First-principles data

ordered Mg$_{0.5}$Zn$_{0.5}$O (Pmc2$_1$), Ru replacing Zn, alloy with an ordered atomic arrangement
functional: r²SCAN
remark: this charge state isn't settled
QTAIM charge of the Ru atom with the defect in the +1 charge state: 1.38 e

ordered GeSe$_{0.75}$S$_{0.25}$ (P$\bar{1}$), Ru replacing Ge, at the 2i position of the ordered alloy, a site surrounded by 1 S and 2 Se atoms at 2.53 Å on average
functional: r2SCAN+rVV10
QTAIM charge of the Ru atom with the defect in the 0 charge state: 0.32 e
QTAIM charge of the Ru atom with the defect in the -1 charge state: 0.21 e

ordered Ga$_{0.25}$Al$_{0.75}$P (P$\bar{4}$3m), Ru replacing Al, alloy with an ordered atomic arrangement
functional: r²SCAN
QTAIM charge of the Ru atom with the defect in the +1 charge state: 0.24 e
QTAIM charge of the Ru atom with the defect in the 0 charge state: 0.22 e
QTAIM charge of the Ru atom with the defect in the -2 charge state: 0.11 e